{"compound": "HfO2(-111) (monoclinic, hydroxylated, 2.3 terminal OH nm⁻² + 2.3 bridging OH nm⁻²)", "system": "C atom (in C6H14O2Ti; bonded to H, O and 2 C; C-O 1.42 Å, C-C 1.52 Å) of the adsorbed product of the step O-H* + O-Ti(OiPr)3* → (O)2Ti(OiPr)2* + iPrOH (earlier: Ti(OiPr)4 binds at O-H and loses OiPr as iPrOH), surface coverage 0.76 nm⁻²", "method": "PBEsol ΔSCF on r2SCAN+rVV10 geometries", "remark": "not checked against measurements; the product may have lower forms", "core-level C 1s binding-energy shift (relative to C bonded to H, O and 2 C in gaseous Ti(OiPr)4) [eV]": -0.14}